1. TlInBi₂ in P4/mmm, #123: MACE-MPA-0 (machine-learned potential) ΔEf 0.03 eV per atom
2. NbW₂MoSe₈ in Imm2, #44: optB88-vdW (remark: doubtful: it includes the strain energy of another functional's geometry) ΔEf -0.61 eV per atom
3. BiVSe₄ in Cm, #8: GGA-PBE ΔEf -0.31 eV per atom
4. Ta5NbC2N4 in Cm: r²SCAN ΔEf -1.06 eV per atom